First-principles data

Task: estimate the r2SCAN result for GeSb3Zr5 [Cmcm].
Answer: net moment 0.0 μB per atom

Task: estimate the r2SCAN+rVV10 result for Na2OS2V2 [I4/mmm].
Answer: net moment 0.0 μB per atom

Task: estimate the r2SCAN result for AlH6LiV [P-31c].
Answer: net moment 0.0 μB per atom

Q: What does r2SCAN give for Mo4CoB3 [I4/mcm]?
A: The net moment is 0.0 μB per atom.

Q: What does r2SCAN give for As3KMn3Sr [P4/nmm]?
A: The net moment is 0.0 μB per atom.

Q: What does LDA give for Br5Cs3Cu2 [P2_1/m]?
A: The net moment is 0.0 μB per atom.

Task: estimate the r2SCAN result for α-GeS.
Answer: net moment 0.0 μB per atom

Q: What does r2SCAN+rVV10 give for SiO2 [I4/mcm]?
A: The net moment is 0.0 μB per atom.

Q: What does r2SCAN give for O4TlVZn [Cc]?
A: The net moment is 0.0 μB per atom.

Q: What does HSE06 give for AuCl6Cs2Cu [I4/mmm]?
A: The net moment is 0.0 μB per atom.

Task: estimate the r2SCANh result for AcBiO6Ra2 [C2/m].
Answer: net moment 0.0 μB per atom

Q: What does r2SCAN give for U2Nb [P6/mmm]?
A: The net moment is 0.0 μB per atom.

Q: What does r2SCANh give for CoFO [Pmn2_1]?
A: The net moment is 0.0 μB per atom.

Task: estimate the r2SCAN+U result for CrF6KSr [R3] (remark: the magnetic order is undecided).
Answer: net moment 0.3 μB per atom

Task: estimate the r2SCAN result for O8RuS2Tl [R-3] (remark: the magnetic order is undecided).
Answer: net moment 0.0 μB per atom

Task: estimate the r2SCAN result for Cl6K2Pb [P2_1/c].
Answer: net moment 0.0 μB per atom